[HSE06 hybrid DFT] In2 Mo1 N6 W1 (R3, rhombohedral): mean electron mass = 0.86 electron masses
[vdW-DF-cx] Br3 C1 F1 (Pnma, orthorhombic) (remark: doubtful): mean electron mass = 1.38 electron masses
[AM05] Na2LaSbTe3S (Pm) (remark: doubtful): mean electron mass = 0.26 electron masses
[rev-vdW-DF2] InSiTe3 (C2/m): mean electron mass = 0.45 electron masses
[r2SCAN+rVV10] C5 Ru1 Se5 (C2/c, monoclinic): mean electron mass = 2.87 electron masses
[r2SCAN meta-GGA] Cs4CdZnGe2 (C2/m), +1.5% biaxial strain in the (001) plane: mean electron mass = 0.52 electron masses
[r2SCAN+D3(BJ)] Ga1 S1 (R-3m, rhombohedral): mean electron mass = 0.51 electron masses
[r2SCAN meta-GGA] 2H-BaNiO3 (P63/mmc), +2% biaxial strain in the (0001) plane, other dimensions held: mean electron mass = 1.63 electron masses
[r2SCAN+SOC] NiAs-type BaO (P63/mmc): mean electron mass = 0.56 electron masses [lab value: BaO (phase not stated): electron mass = 0.59 m_e (600 K, Hall mobility)]
[GAM] NiZrO3 (R-3): mean electron mass = 2.26 electron masses
[WC] Hg1 Pb1 Te2 (P6_3mc, hexagonal): mean electron mass = 0.11 electron masses
[DFT (PBEsol)] Al1 Ga3 Na4 O8 (P1, triclinic), at the lattice parameters of Cu4AlGa3O8: mean electron mass = 0.38 electron masses
[DFT-LDA] BP (P63/mmc), -1.5% biaxial strain in the (0001) plane: mean electron mass = 0.40 electron masses [lab value: unstrained BP (zincblende, F-43m): electron mass = 0.67 m_e (300 K)]
[GLLB-SC] spinel ZnGa2O4 (Fd-3m, cubic), -0.8% axial strain in the [001] direction: mean electron mass = 0.29 electron masses
[SG4] As2 In5 P3 (C2, monoclinic) (remark: doubtful: the gap is so narrow that the bands may be inverted): mean electron mass = 0.02 electron masses
[r2SCAN meta-GGA] CuCNS (P63mc), +3.38% shear strain between [0001] and [11-20]: mean electron mass = 0.76 electron masses
[vdW-DF] scheelite-type SrWO4, sheared by +4.5% between the [001] and [100] axes: mean electron mass = 2.57 electron masses
[MS0] Cs2SrS2O8 (R-3m): mean electron mass = 0.48 electron masses
[r2SCAN+D3(BJ)] RuO4 (C2/c), at 1 GPa: mean electron mass = 2.40 electron masses
[DFT-LDA] P8TeSe11 (P1): mean electron mass = 0.92 electron masses
[r2SCAN+D3(BJ)-ATM] C10H6As4Te4 (Fmmm, orthorhombic): mean electron mass = 0.75 electron masses
[DFT (PBEsol)] ScWN3 (Pmc21): mean electron mass = 0.51 electron masses
[DFT (PBEsol)] K1 O3 Ta1 (Pm-3m, cubic), (110) plane strained biaxially by -0.5%: mean electron mass = 0.38 electron masses [lab value: unstrained K1 O3 Ta1 (perovskite, Pm-3m): electron mass = 0.8 m_e (density-of-states, Seebeck coefficient)]
[mBJ] Ba2 O6 Te1 Zn1 (R-3m, rhombohedral): mean electron mass = 0.48 electron masses
[PBEsol+D3] F3 P1 (Ama2, orthorhombic), +1.5% biaxial strain in (100), no Poisson relaxation: mean electron mass = 1.72 electron masses
[LDA+U] Ba3 O7 Ti2 (Imm2, orthorhombic): mean electron mass = 0.91 electron masses
[r2SCAN meta-GGA] Li1 Nb1 Ru1 Si1 (F-43m, cubic): mean electron mass = 0.31 electron masses
[DFT-LDA] B2 Br5 Cl1 (Pm, monoclinic) (remark: doubtful): mean electron mass = 3.47 electron masses
[r2SCAN meta-GGA] Ba2 Ge1 S8 Si1 Sr2 (Pm, monoclinic): mean electron mass = 0.84 electron masses
[r2SCAN meta-GGA] Hg2 S6 Sn1 Zn3 (P1, triclinic): mean electron mass = 0.35 electron masses
[DFT (PBEsol)] Ag2 Al2 S3 Se1 (C2, monoclinic): mean electron mass = 0.19 electron masses
[r2SCAN meta-GGA] Ba1 H1 Mg1 N1 (P6_3mc, hexagonal): mean electron mass = 2.15 electron masses